formula	space group	system	theory	remark	result
Zr$_{2}$CAs	R3m, no. 160	-	PET-MAD-S 1.6 (machine-learned potential)	-	C$_{44}$ 116.3 GPa; Poisson's ratio (Hill) 0.228; polycrystalline longitudinal sound velocity 6.431 km s⁻¹; transverse elastic wave velocity in the polycrystal 3.819 km s⁻¹; elastic-constant Debye temperature T$_{D}$ 495.5 K
Cs$_{2}$GeCl$_{5}$Br	I4mm, no. 107	+0.8% uniaxial strain along [110]	HISS	-	calculated bandgap 3.9 eV
Cs$_{2}$Rb$_{2}$OBr$_{2}$	I4/mmm, no. 139	-	PBEsol	-	enthalpy of formation -1.5 eV per atom
HfTaCoNi	Amm2, no. 38	-	rev-vdW-DF2	-	average volume per atom 15 A^3/atom
RhAsTe	Pca2$_{1}$, no. 29	-	HSE06	-	calculated smallest direct gap 1.405 eV
CaPb2Br6	R-3m	-	rVV10	-	frequency of the lowest Γ-point optical mode (negative values denote imaginary frequencies) 17.00 cm⁻¹
Sn$_{2}$Ge$_{5}$C	Cmm2, no. 35	+1.6% biaxial strain in the (100) plane, other dimensions held	r2SCAN	-	frequency of the lowest Γ-point optical mode (negative values denote imaginary frequencies) 70.07 cm⁻¹
Al3W2V	P4/mmm	-	HSE06	doubtful: the cell isn't fully relaxed	average volume per atom 15 A^3/atom